crystal & case & functional & remark & ⁷¹Ga quadrupolar coupling constant C_Q [MHz] \\
\hline
a-InGaZnO4 model prepared by cooling at 270 K/ps & Ga atom (bonded to 4 O; 3.26 Å from the defect) at an O vacancy (charge +2; the missing O was bonded to 1 In and 3 Zn; nearest metals Zn at 1.9 Å, Zn at 2.1 Å, In at 2.6 Å, Zn at 2.9 Å and Ga at 3.3 Å) & HSE06 on r²SCAN geometries & such values missed their lab check; a learned potential made the glass; includes a lasting rearrangement of the glass; the sign means little, as η is near 1 & -16.4 \\
non-crystalline In-Ga oxide of metal composition In:Ga = 1:1 & Ga atom (bonded to 5 O at 1.83 to 2.08 Å), defect-free, melt-quenched sample 3 & r²SCAN with semicore states & such values missed their lab check; a learned potential made the glass & -25.7 \\
amorphous In-Ga-Zn-O (In:Ga:Zn = 2:2:1) & Ga atom (bonded to 5 O; 3.86 Å from the defect) at interstitial H (charge -1; as H on metal; nearest metals In at 1.7 Å, In at 3.1 Å, In at 3.2 Å, Ga at 3.4 Å and Ga at 3.5 Å) & LAK on r²SCAN geometries & such values missed their lab check; a learned potential made the glass; usually not the lowest form at this charge; includes a lasting rearrangement of the glass & 15.6 \\
amorphous In-Ga-Zn oxide (In:Ga:Zn = 1:3:2) & Ga atom (bonded to 5 O at 1.85 to 2.19 Å), defect-free, quenched sample 1 & HSE06 on r²SCAN geometries & such values missed their lab check; a learned potential made the glass & -15.0 \\
amorphous In-Ga-Zn-O (In:Ga:Zn = 1:2:1) & Ga atom (bonded to 4 O; 3.29 Å from the defect) at interstitial H (charge +1; as a hydroxyl; nearest metals Ga at 2.4 Å, In at 2.6 Å, In at 2.7 Å, In at 2.9 Å and In at 3.0 Å) & HSE06 on r²SCAN geometries & such values missed their lab check; a learned potential made the glass & 20.7 \\
amorphous Ga2O3 & Ga atom (bonded to 4 O; 2.68 Å from the defect) at an O vacancy holding two H (charge 0; as two H on metals; the missing O was bonded to 3 Ga; nearest metals Ga at 1.6 Å, Ga at 1.8 Å, Ga at 2.7 Å, Ga at 2.8 Å and Ga at 3.4 Å) & LAK on r²SCAN geometries & such values missed their lab check; a learned potential made the glass; the sign means little, as η is near 1 & 5.6 \\